Within PET-OMAD-S (machine-learned potential), YHfGe (yttrium hafnium germanide) (#129) is found to have a formation energy of -0.7 eV per atom.
Within PBEsol+U, the Mg-Nd compound Mg3Nd (#225) (remark: doubtful: the run may have ended in a false, metastable or unconverged electronic or spin state) is found to have a magnetic moment of 1.0 μB/atom.
LuPt3B (lutetium platinum boride) (#99) was studied in PBEsol, where its formation energy equals -0.9 eV per atom.
Co2HfSi2 (cobalt hafnium silicide) (#139) (+1.5% (100) biaxial strain) was studied in CHGNet 0.3.0 (machine-learned potential) (remark: without LO-TO splitting), where its highest Γ-point phonon frequency equals 369 1/cm.
Cu2CdSnTe4 (copper cadmium tin telluride) (#121) (+1.6% strain along the [001] axis, no transverse cell relaxation) was studied in r²SCAN+rVV10, where its strain energy equals 1.623 meV atom⁻¹ and its σ_uniaxial (tensile > 0) equals 1.085 GPa.
Within PBEsol+D3(BJ), Ag2Li2SrP2 (silver lithium strontium phosphide) (#166) (remark: doubtful: the gap is so narrow that the bands may be inverted) is found to have an electron band mass of 0.32 m0.
As measured, MnSe2 (P-3m1) has a saturation moment per atom of 1.3 μB (monolayer, film, approximate, MBE-grown on GaSe-seeded GaAs). MnSe2 (P-3m1) (on the lattice of MnS2) was studied in LDA (VWN), where its magnetic moment equals 0.8 μB/atom.
Ce3Ni2O6 (cerium nickel oxide) (#139) was studied in PBEsol, where its mean atomic volume equals 12 Å³/atom.
Within r²SCAN, Co3Ga2B2 (cobalt gallium boride) (#65) (using the Co3Al2B2 cell parameters) is found to have a mean density of states in a window of roughly ±0.2 eV centred on E_F of 0.604 states/eV per atom.
the Ta-Ir-Co-Al compound TaIrCoAl (#160) was studied in PBEsol, where its B_0 equals 238 GPa.
Within PBEsol, Cs2TlInBr4 (cesium thallium indium bromide) (#10) is found to have a Hill-averaged shear modulus G_H of 6.16 GPa, a VRH-averaged elastic modulus E of 16.45 GPa, a ν_H of 0.335, an isotropic aggregate V_P of 2.307 km/s and a shear sound speed (polycrystalline) of 1.150 km/s.
the La-Ni-In compound LaNi2In (#166) was studied in PBEsol, where its mean atomic volume equals 19 Å³/atom.
TaCuGe (tantalum copper germanide) (#129) was studied in r²SCAN, where its mean atomic volume equals 15 Å³/atom.
the La-Zn-Cu compound La2ZnCu3 (#25) was studied in PET-OMat-S (machine-learned potential), where its mean atomic volume equals 21 Å³/atom.
Within PBEsol, BaSrLaNbO6 (#8) is found to have a formation energy of -3.1 eV per atom.
Ba2TiPbO6 (barium titanium lead oxide) (#225) was studied in MACE-MPA-0 (machine-learned potential), where its softest optical mode frequency at q = 0 (negative if unstable) equals 47.31 1/cm.